Computed values

formula & symmetry & system & theory & remark & result \\
\hline
rhombohedral Zn₄N₂BrI & R3̄m & - & DFT-PBEsol & - & density of states within about 0.2 eV of the Fermi level 0.109 states/eV per atom; elastic constant C11 175.9 GPa; elastic constant C12 77.32 GPa; elastic constant C13 50.55 GPa; elastic constant C33 126.9 GPa; elastic constant C44 -0.99 GPa \\
Ni4N & Pm-3m & -2.4% biaxial strain in the (001) plane, other dimensions held & OFR2 & - & density of states within about 0.2 eV of the Fermi level 1.475 states/eV per atom; spin polarisation near the Fermi level -36.85 %; largest spin moment on one atom 0.637 μB; energy relative to the unstrained cell 21.84 meV/atom; mean in-plane stress, positive in tension -15.52 GPa \\
hexagonal CuZnGa & P6̄2m & - & DFT-r2SCAN & - & density of states within about 0.2 eV of the Fermi level 0.204 states/eV per atom \\
orthorhombic NbRu₄Al₃ & Pmmm & - & SCAN & - & density of states within about 0.2 eV of the Fermi level 0.534 states/eV per atom \\
tetragonal MnAg₂ & P4/nmm & - & optB88-vdW & not the ground state & density of states within about 0.2 eV of the Fermi level 0.430 states/eV per atom; largest spin moment on one atom 3.260 μB \\
LaTiAu2Ga & I-4m2 & - & HISS & - & density of states within about 0.2 eV of the Fermi level 0.441 states/eV per atom; shear modulus (Hill average) 33.21 GPa; Young's modulus (Hill average) 89.96 GPa; elastic constant C11 137.1 GPa; elastic constant C12 87.91 GPa; elastic constant C13 86.09 GPa \\
tetragonal MgNb₂Ir₃ & P4/mmm & - & DFT-r2SCAN & - & density of states within about 0.2 eV of the Fermi level 0.750 states/eV per atom \\
tetragonal CaCuSn & P4/nmm & - & DFT-HSE06 & - & density of states within about 0.2 eV of the Fermi level 0.433 states/eV per atom \\
orthorhombic TaNb₂Co₂Mo & Cmmm & - & DFT-r2SCAN & - & density of states within about 0.2 eV of the Fermi level 0.866 states/eV per atom \\
orthorhombic CSi₃ & Pmmn & - & DFT-PBEsol & - & density of states within about 0.2 eV of the Fermi level 0.126 states/eV per atom \\
tetragonal VAgSi₂ & P4/mmm & - & DFT-r2SCAN & - & density of states within about 0.2 eV of the Fermi level 0.447 states/eV per atom; Drude plasma energy (mean over directions) 3.538 eV; Drude plasma energy (in the basal plane) 3.895 eV; Drude plasma energy (along c) 2.686 eV; resistivity times mean free path, ρλ (mean over directions) 18.47 10⁻¹⁶ Ω m²; resistivity times mean free path, ρλ (in the basal plane) 14.92 10⁻¹⁶ Ω m² \\
full-Heusler LuPd₂Sn & - & - & r2SCAN+SOC & - & density of states within about 0.2 eV of the Fermi level 0.411 states/eV per atom; mean Fermi velocity 6.039 10⁵ m/s \\
rhombohedral InAl₄N₂As₃ & R3m & - & SOGGA11 & - & density of states within about 0.2 eV of the Fermi level 0.086 states/eV per atom \\
hexagonal MoRu₂Ni & P6̄m2 & pressure: 6 GPa & vdW-DF-cx & - & density of states within about 0.2 eV of the Fermi level 1.296 states/eV per atom; mean Fermi velocity 3.144 10⁵ m/s \\
ZnSc2In & Cmcm & - & HSEsol & doubtful: the cells may differ in a second way, such as a distortion that only some of them made, so their differences needn't come from the stated change & density of states within about 0.2 eV of the Fermi level 0.523 states/eV per atom \\
CuSn4 & Ccce & +1% uniaxial strain along [010] & DFT-PBEsol & - & density of states within about 0.2 eV of the Fermi level 0.432 states/eV per atom; energy relative to the unstrained cell 0.557 meV/atom; uniaxial stress, positive in tension 0.999 GPa \\